{"compound": "AlSiCN", "space_group": "P3m1", "system": "at 300 K", "method": "DFT (r2SCAN)", "cubic forces at classical thermal displacements percent of harmonic": 11, "four phonon percent of heat carrying phonons scattering": 2, "tunnelling percent of conductivity": 0.00}
{"compound": "ordered Cd₀.₅Zn₀.₅Te₀.₅Se₀.₅", "space_group": "Cc", "method": "HSE06 with spin–orbit coupling", "undoped conductivity over relaxation time (900 K) [×10¹⁸ per Ω m s]": 0.00018}
{"compound": "AgNiGaF₆", "space_group": "P3̄1c", "method": "r²SCAN+U", "highest mode slope [cm-1/GPa]": 5.2, "highest mode Gruneisen parameter": 0.51, "least Gruneisen parameter of modes from 50 cm-1": -1.3, "bulk modulus [GPa]": 52}
{"compound": "Cs₃CdI₅", "space_group": "Pnma", "method": "r²SCAN+rVV10 and r²SCAN", "strongest infrared line [cm-1]": 162, "strongest infrared line's intensity [km/mol]": 67.4, "total infrared intensity [km/mol]": 376, "highest polar longitudinal frequency [cm-1]": 170}
{"compound": "diaspore (AlO(OH))", "space_group": "Pnma", "system": "holes", "method": "HSE06 with spin–orbit coupling", "Seebeck coefficient at 900 K (doping 1e+18 per cm³) [μV/K]": 791, "Seebeck coefficient at 900 K (doping 1e+19 per cm³) [μV/K]": 593, "Seebeck coefficient at 900 K (doping 1e+20 per cm³) [μV/K]": 395, "Seebeck coefficient at 900 K (doping 1e+21 per cm³) [μV/K]": 207}
{"compound": "NiScON", "space_group": "P4/mmm", "method": "DFT (r2SCAN)", "rms displacement along one axis at 298 K (Ni) [Å]": 0.070, "rms displacement along one axis at 298 K (Sc) [Å]": 0.058, "rms displacement along one axis at 298 K (O) [Å]": 0.075, "rms displacement along one axis at 298 K (N) [Å]": 0.063}
{"compound": "Cu₂ZrTe₃", "space_group": "C2/m", "system": "mobile electrons", "method": "HSE06 with spin–orbit coupling", "Seebeck coefficient at 900 K (doping 1e+18 per cm³) [μV/K]": 10, "Seebeck coefficient at 900 K (doping 1e+19 per cm³) [μV/K]": -40, "Seebeck coefficient at 900 K (doping 1e+20 per cm³) [μV/K]": -195, "Seebeck coefficient at 900 K (doping 1e+21 per cm³) [μV/K]": -65}
{"compound": "Ga₂AlTe₃", "space_group": "C2/m", "method": "r²SCAN+rVV10", "rms displacement along one axis at 0 K (Ga) [Å]": 0.047, "rms displacement along one axis at 0 K (Al) [Å]": 0.056, "rms displacement along one axis at 0 K (Te) [Å]": 0.042}